Simulation summary

Formula  Space group  Theory  Calculated density [g/cm^3]  Mean distance to the closest neighbouring atom [angstrom]  Average distance from the S site to its first coordination shell [angstrom]
AuBiS2  P3m1  DFT (PBEsol)  7.495  2.574  2.613